Computed values

Formula & Symmetry & System & Method & Remark & Result \\
\hline
Ga$_{5}$AlAs$_{6}$ & Cm & - & revPBE & - & hole mass (harmonic mean over directions) 0.069 m_e \\
ScB$_{5}$As$_{6}$ & Amm2 & - & r²SCAN+rVV10 & - & density of states within about 0.4 eV of the Fermi level 0.335 states/eV per atom \\
AgCu$_{3}$Ru$_{2}$S$_{6}$ & C2/m & - & PET-OMAD-S (machine-learned potential) & - & volume 19 Å³/atom \\
TiSn$_{2}$Se$_{6}$ & R-3 & (0001) in-plane biaxial strain of -1.5%, no out-of-plane cell relaxation & vdW-DF2 & - & density of states within about 0.2 eV of the Fermi level 0.613 states/eV per atom; energy relative to the unstrained cell 3.676 meV/atom; mean in-plane stress, positive in tension -1.474 GPa \\
EuZn$_{2}$CSe & P3m1 & (0001) plane strained biaxially by -2% & GGA-PBE & - & lattice constant a 3.786 Å; lattice constant c 7.165 Å; density 6.979 g/cm³; mean distance to the nearest neighbour 2.322 Å; shortest distance from Zn to its first shell of neighbours 2.070 Å; longest distance from Zn to its first shell of neighbours 2.223 Å \\
SiO$_{2}$ & C2/c & uniaxial strain ε = -3% along [001] & GGA-PBE & - & longest distance from O to its first shell of neighbours 1.629 Å \\
PdNiSi$_{2}$ & P2$_{1}$/m & (001) plane strained biaxially by -1% & PET-OMAD-S (machine-learned potential) & - & energy relative to the unstrained cell 1.812 meV/atom; mean in-plane stress, positive in tension -2.189 GPa \\
Pb$_{2}$SSe & R-3m & - & GGA-PBE & doubtful: it includes the strain energy of another functional's geometry & energy relative to the Amm2 structure -50.09 meV/atom \\
BaNaP$_{6}$ & Cm & - & GGA-PBE & - & density of states within about 0.2 eV of the Fermi level 0.188 states/eV per atom \\
Sc$_{2}$GaAlO$_{6}$ & R3 & - & GGA-PBEsol & - & energy of formation -3.1 eV/atom \\
Ti2V3MoN6 & P3m1 & at 10 GPa & GGA-PBE & - & lattice constant a 2.915 Å; lattice constant c 14.61 Å; density 6.622 g/cm³; mean distance to the nearest neighbour 2.059 Å; shortest distance from V to its first shell of neighbours 2.014 Å; longest distance from V to its first shell of neighbours 2.086 Å \\
TcN & Pm-3m & P = 1.5 GPa & GGA-PBE & - & lattice constant a 4.025 Å; density 8.548 g/cm³; mean distance to the nearest neighbour 2.013 Å; shortest distance from Tc to its first shell of neighbours 2.013 Å; longest distance from Tc to its first shell of neighbours 2.013 Å; change in volume -0.453 % \\
Al$_{2}$AsP & P-4m2 & uniaxial strain ε = -0.5% along [110] & HSE & - & calculated band gap 2.1 eV \\
CsLuTi2O6 & Amm2 & at 6 GPa & AM05 & - & calculated smallest direct gap 2.768 eV \\
Pb$_{2}$TeS & Cm & - & PET-OMat-S (machine-learned potential) & - & energy of formation -0.4 eV/atom \\
GeSi$_{2}$ & Imm2 & (001) plane strained biaxially by +1.6% & r²SCAN & - & energy relative to the unstrained cell 5.437 meV/atom; mean in-plane stress, positive in tension 2.636 GPa \\